DFT results

r²SCAN gives KLiGeF6 (space group P312, trigonal) a lowest zone-center optical phonon frequency (negative if imaginary) of 91.23 1/cm, a mean high-frequency relative permittivity of 1.854, a polarization-averaged long-wavelength refractive index of 1.362 and a birefringence (ne − no) of -0.013.